Calculated properties

[PBE] Sc₂Y₃AlN₆ (P2/m, monoclinic): ⟨d⟩ from the Y site to its 6 NNs = 2.385 angstrom